Computed values

Task: estimate the r²SCAN+rVV10 result for SrAu2Te2 in P-3m1.
Answer: arithmetic mean of the phonon frequencies 88 cm⁻¹, Debye temperature from the mean phonon frequency 168 K, largest gap in the phonon spectrum 0 cm⁻¹, E_ZPE 16.3 meV/atom and mass-specific isochoric heat capacity at 298 K 0.166 kJ/(kg K)